{"compound": "Cs2Nb3O12Tc", "space_group": "R3m, rhombohedral", "method": "r2SCAN", "magnetic moment [μB per atom]": 0.00}
{"compound": "GaInLi", "space_group": "Cmcm, orthorhombic", "method": "r2SCAN", "magnetic moment [μB per atom]": 0.00}
{"compound": "FSSm", "space_group": "P4/nmm, tetragonal", "method": "r2SCAN", "remark": "4f moments left out", "magnetic moment [μB per atom]": 0.00}
{"compound": "ammonium lanthanum sulfate (NH4La(SO4)2)", "space_group": "P2_1/m, monoclinic", "method": "r2SCAN", "magnetic moment [μB per atom]": 0.00}
{"compound": "Al2FeLi", "space_group": "Fm-3m, cubic", "method": "r2SCAN", "magnetic moment [μB per atom]": 0.00}
{"compound": "NiTa2Se5", "space_group": "Cmcm", "method": "r²SCAN+rVV10", "magnetic moment [μB per atom]": 0.00}
{"compound": "La2Zn", "space_group": "Pnma, orthorhombic", "method": "r2SCAN", "magnetic moment [μB per atom]": 0.00}
{"compound": "emplectite BiCuS2", "method": "r²SCAN+D4", "magnetic moment [μB per atom]": 0.00}
{"compound": "K2Mg2(SO4)3", "space_group": "P213", "method": "r2SCAN", "magnetic moment [μB per atom]": 0.00}
{"compound": "cesium hexafluorozirconate (Cs2ZrF6)", "space_group": "Fm-3m, cubic", "method": "r2SCAN", "magnetic moment [μB per atom]": 0.00}
{"compound": "Co2InSc2", "space_group": "P4/mbm, tetragonal", "method": "r2SCAN", "remark": "the magnetic order is undecided", "magnetic moment [μB per atom]": 0.37}
{"compound": "ordered HgBr0.5Cl0.5", "space_group": "Pnma, orthorhombic", "method": "r2SCAN", "magnetic moment [μB per atom]": 0.00}
{"compound": "AcKS4Sn", "space_group": "P2_1, monoclinic", "method": "r2SCAN", "magnetic moment [μB per atom]": 0.00}
{"compound": "rubidium tetrafluoroborate (RbBF4)", "space_group": "R3m, rhombohedral", "method": "r2SCAN", "magnetic moment [μB per atom]": 0.00}
{"compound": "NaCN", "space_group": "Imm2", "method": "r²SCAN+rVV10", "magnetic moment [μB per atom]": 0.00}
{"compound": "FeMn4Ni", "space_group": "P4/mmm, tetragonal", "method": "r2SCAN", "magnetic moment [μB per atom]": 0.14}